AlBN2 in Pmc2_1 (at 6 GPa) was studied in HSE06+BSE, where its binding energy of the lowest Q = 0 exciton equals 0.405 eV, its EX (lowest bright state) equals 5.804 eV and its refractive index at 589 nm including excitonic effects equals 2.193. Li3NbS3Te in R3m was studied in HSE06+BSE, where its binding energy of the lowest Q = 0 exciton equals 1.816 eV and its EX (lowest bright state) equals 2.008 eV.